{"formula": "Ga2PbAu2", "sg": "P6_3/mmc", "xc": "r2SCAN", "formation enthalpy [eV/atom]": -0.2}
{"formula": "Nb3TiSSe7", "sg": "P3m1", "xc": "r2SCAN+D3(BJ)", "atomic volume [Å³ per atom]": 22}
{"formula": "C6H10Cl4N4Pt", "sg": "P-1", "case": "at 1.5 GPa", "xc": "r2SCAN+D3(BJ)", "theoretical band gap [eV]": 2.6}
{"formula": "WSnO4", "sg": "Pnna", "xc": "HSE06", "theoretical smallest direct gap [eV]": 2.212, "measured": "WSnO4 (β, cubic, P213): band gap = 2.6 eV"}
{"formula": "V2PtSe6", "sg": "C2/m", "case": "spins alternating (010) planes", "xc": "HSE06+D3(BJ)", "magnetic moment per atom [μB per atom]": 0.0}
{"formula": "Pt2Ta2SSe7", "sg": "P3m1", "xc": "rev-vdW-DF2", "near-Fermi-level density of states (DOS, window half-width ≈ 0.4 eV) [states/eV per atom]": 0.370}
{"formula": "AmOCl", "sg": "P4/nmm", "case": "+0.75% uniaxial strain along [110]", "xc": "r2SCAN", "max. atomic spin moment m_s [Bohr magnetons]": 6.009}
{"formula": "Au2Cs4PAs", "sg": "Amm2", "xc": "r2SCAN", "direction-averaged hole mass m_h (harmonic mean) [m0]": 0.895, "polycrystalline shear modulus in the Voigt-Reuss-Hill approximation [GPa]": 6.08, "E_VRH [GPa]": 16.44, "ν_H": 0.352, "isotropic aggregate V_P [km/s]": 2.123}